PET-OMat-S (machine-learned potential) gives NaLaCu2I6 (R-3, no. 148) a V/N of 39.7 Å3/atom.

r2SCAN predicts that HfZr2N (Immm, no. 71) ((001) in-plane biaxial strain of -1.5%) has a N(E) within ~0.2 eV of E_F of 0.505 states/eV per atom, an average Fermi velocity of 3.960 10⁵ m/s, a strain energy per atom of 9.321 meV/atom and a mean in-plane stress (negative in compression) of -5.491 GPa.

PBEsol predicts that Ba2CdS3 (Pnma) (+5.4% shear strain between [100] and [001]) has a strain energy per atom of 6.269 meV/atom and a τ of 1.347 GPa.

r2SCAN gives Co3AgCu4 (P2/m, no. 10) a magnetic moment of 0.68 μ_B/atom.

r2SCAN gives Ca2ScAuS6 (Fm-3m) a ΔH_f of -0.97 eV per atom.

MACE-MPA-0 (machine-learned potential) gives NaRbLa2O4 (P-6m2) a lowest q = 0 optical phonon frequency ν_opt (minus sign if imaginary) of 28.17 cm^-1.

r2SCAN predicts that MgRuIn (Amm2) (-2.4% biaxial strain in the (001) plane) has a maximum distance from In to its first-shell neighbors of 3.566 Å and a lattice strain Δd/d_0 of the (001) planes of 1.830 %.

r2SCAN gives Sr2HfO4 (I4/mmm, no. 139) (at 15 GPa) a B_0 of 199 GPa.

PBEsol gives ScAl6GaP8 (P3m1, no. 156) a V/N of 21.0 Å3/atom.

PBEsol gives OsIn3 (P42/mnm, no. 136) a directionally averaged hole effective mass (harmonic mean) of 0.888 mₑ, a G_VRH of 59.24 GPa, a Young's modulus E in the Hill approximation of 149.9 GPa, a second-order elastic constant C11 of 184.3 GPa and a second-order elastic constant C12 of 72.32 GPa.

PBEsol+DMFT predicts that Fe2Al9 (P21/c, no. 14) has a largest screened d-shell local moment in the paramagnetic phase of 0.197 Bohr magnetons, a largest instantaneous d-shell moment m_inst of 1.604 Bohr magnetons and a ratio of the quasiparticle effective mass to the band mass of 1.166.

MACE-MPA-0 (machine-learned potential) gives Rh5Cu3 (Cmmm, no. 65) (same cell size and shape as Pt5Cu3) a B_0 of 133 GPa.